Calculated properties

compound & symmetry & system & functional & remark & result \\
\hline
monoclinic ZrO2 & P21/c & Ca–Ta defect pair (Ca(Zr)–Ta(Zr)), charge -1, atom: O with 1 Ta at 1.86 Å, 1 Zr at 2.16 Å and 1 Ca at 2.26 Å, 1.9 Å from the defect & r2SCAN & - & O Bader charge q (ground state) -1.21 e; shift in the QTAIM atomic charge of O from its value in the defect-free crystal 0.09 e \\
monoclinic HfO2 & P21/c & Sn–Ti defect pair (Sn(Hf)–Ti(Hf)), charge 0 & r2SCAN & - & q_Bader(O) for one atom 3.1 Å from the defect center -1.34 e; q_Bader(Hf) for one atom 3.2 Å from the defect center 2.65 e; mean Bader charge on 2 O atoms at 3.3 Å from the defect centre -1.33 e; q_Bader(O) for one atom 3.8 Å from the defect center -1.32 e; q_Bader(O) for one atom 4.0 Å from the defect center -1.34 e; q_Bader(Hf) for one atom 4.4 Å from the defect center 2.65 e \\
(0001) face of hexagonal-phase La2O3 after hydroxylation, with OH at an areal density of 10.0 nm⁻² & - & O atom (in C3H7AlO; bonded to C and Al) of the adsorbed product of the step O-H* + O-AlMe(OiPr)* → (O)2Al(OiPr)* + CH4 (earlier: AlMe2(OiPr) monomer binds at O-H and loses Me as CH4), coverage 0.83 per nm² & r2SCAN on r2SCAN+rVV10 geometries & one of several forms of this termination; the surface is metastable, as it has a lower form; the product may have lower forms; a little less sure, as it converged slowly & O Bader charge (core-hole state, incl. hole charge) -0.78 e; ΔN_Bader of the adsorbate (core-hole state minus ground state, overestimates charge transfer) 0.14 \\
hydroxylated alpha-phase Al2O3 (0001) with 15.3 × 10¹⁴ bridging OH groups per cm² & - & surface O atom (bonded to H and 2 Al, and to Al of the adsorbate; donating an H bond to O; 0.2 Å above the adsorbate-free surface's top heavy atom) beside the adsorbed product of the step O-H* + AlMe3 → O-AlMe2* + CH4, coverage 0.73 per nm² & r2SCAN on r2SCAN+rVV10 geometries & the product may have lower forms & ground-state QTAIM charge of O -1.54 e; O Bader charge (core-hole state, incl. hole charge) -0.94 e \\
α-cristobalite SiO2 (101) with silanol number α_OH = 4.9 nm⁻² (single silanols) & - & O atom (in C5O5W; bonded to C; 4.8 Å above the adsorbate-free surface's top heavy atom) of the adsorbed product of the step W(CO)6 → W(CO)5* + CO, coverage 0.61 per nm² & r2SCAN on r2SCAN+rVV10 geometries & the product may have lower forms & ground-state QTAIM charge of O -1.16 e; O Bader charge (core-hole state, incl. hole charge) -0.68 e; ΔN_Bader of the adsorbate (core-hole state minus ground state, overestimates charge transfer) 0.07 \\